First-principles data

| Formula | Symmetry | Method | Remark | Magnetization M [μB per atom] |
|---|---|---|---|---|
| YZnSi | P63/mmc | DFT (r2SCAN) | - | 0.00 |
| Zn4TeSe2S | I-42m | r2SCAN+rVV10 | - | 0.00 |
| Ho$_2$O$_2$(CN$_2$) | P$\bar{3}$m1, no. 164 | rev-vdW-DF2 | 4f moments left out | 0.00 |
| PrScO3 | Pnma | hybrid DFT (HSE06) | 4f moments left out | 0.00 |